| Formula | Case | Functional | Remark | Result |
|---|---|---|---|---|
| gaseous MnCp(C2Me2)(CO) | name: (2-butyne)(carbonyl)(cyclopentadienyl)manganese | B2GP-PLYP-D3(BJ)//ωB97X-D3(BJ) | not checked against measurements; a ground state's spin is unsure | anion vertical detachment energy 1.14 eV |
| gaseous IrCp(OH2) | name: aqua(cyclopentadienyl)iridium | CCSD(T)//ωB97X-D3(BJ) | not checked against measurements | anion vertical detachment energy (the anion is in loosely held pieces) 1.73 eV |
| gaseous Ru(MeCp)H | name: hydrido(methylcyclopentadienyl)ruthenium | CCSD(T)//ωB97X-D3(BJ) | not checked against measurements; a ground state's spin is unsure | anion vertical detachment energy 0.71 eV |
| gaseous CoCp(PMe3) | name: (cyclopentadienyl)(trimethylphosphine)cobalt | B2GP-PLYP-D3(BJ)//ωB97X-D3(BJ) | not checked against measurements; spin-contaminated; an electronic state is unsure; more diffuse functions might bind the anion more; the ion is at best metastable | anion vertical detachment energy -0.29 eV |
| gaseous FeF(CO)3 | name: tricarbonylfluoroiron | CCSD(T)//ωB97X-D3(BJ) | not checked against measurements | anion vertical detachment energy 2.86 eV |
| gaseous MoCl3(NCMe)2 | name: bis(acetonitrile)trichloromolybdenum | ωB97M-V//ωB97X-D3(BJ) | not checked against measurements; a ground state's spin is unsure | anion vertical detachment energy (the anion is in loosely held pieces) 3.08 eV |
| gaseous Mg(OH)(dmap) | name: (1-dimethylamino-2-propoxo)(hydroxo)magnesium | B2GP-PLYP-D3(BJ)//ωB97X-D3(BJ) | not checked against measurements; the ion is at best metastable | anion vertical detachment energy 0.51 eV |
| gaseous Pd(OH)(hfac) | name: (hexafluoroacetylacetonato)(hydroxo)palladium | B2GP-PLYP-D3(BJ)//ωB97X-D3(BJ) | not checked against measurements; spin-contaminated | anion vertical detachment energy 3.68 eV |
| gaseous MnCp(CO)(CNMe) | name: carbonyl(cyclopentadienyl)(methyl isocyanide)manganese | r2SCAN-D4//ωB97X-D3(BJ) | not checked against measurements | anion vertical detachment energy 1.73 eV |